MoFe₂B₄, (001)-oriented slab, thickness ≈ 12 Å by PBEsol => electronic DOS in a window of about ±0.2 eV centered on the Fermi energy 0.507 states/eV per atom, spin polarization around the Fermi energy -47.16 %, highest spin moment of any atom 1.510 μ_B